First-principles data

When the etch step *PH2 + *PH → *P + PH3(g) (PH3 forming from PH2 and a neighbouring PH; once the site has reacted with 3 HCl) on clean GaP(110) (1.25 nm² surface cell) is calculated with RPBE//r2SCAN+rVV10 (remark: not checked against measurements; the initial surface may have a lower form), the activation energy barrier is 1.64 eV.
When a Zn atom (bonded to 4 O; 3.69 Å from the defect) at an O vacancy holding two H (charge +2; as one H on metal and a hydroxyl; the missing O was bonded to 1 In and 3 Zn; nearest metals Zn at 1.9 Å, Zn at 2.0 Å, In at 2.2 Å, Zn at 2.2 Å and Zn at 2.8 Å) in amorphous indium-zinc oxide (1:2 In:Zn) is calculated with LAK on r2SCAN geometries (remark: such values missed their lab check; a learned potential made the glass), the ⁶⁷Zn NMR quadrupolar coupling parameter C_Q is 10.6 MHz.